Calculated properties

a free-standing (001) film of 6 cation layers cut from antipolar orthorhombic (Pbca) Hf0.5Zr0.5O2, indexed on a 10.0 × 5.2 × 5.1 Å cell, Hf and Zr in alternate planes, with 2 HF taken up on each face per 53 Å² cell | r2SCAN+rVV10 (remark: not checked against measurements) | eff. coordination no., cation layer 1 from the surface, avg. of both faces: 5.6 | eff. coordination no., cation layer 2 from the surface, avg. of both faces: 6.8 | eff. coordination no., cation layer 3 from the surface, avg. of both faces: 6.8